Calculated properties

Formula  Method  Remark  Result
film of L12 VIr$_{3}$(111) on hexagonal BN(0001)  r2SCAN+rVV10  this method failed a lab check: work of separation  work of interfacial separation 0.51 J m⁻²
film of tetragonal AgTaF$_{6}$(110) on cubic K$_{2}$PdCl$_{6}$(110)  r2SCAN+rVV10  -  work of interfacial separation 0.33 J m⁻²; shortest distance across the interface 2.63 angstrom; interfacial dipole shift 0.47 eV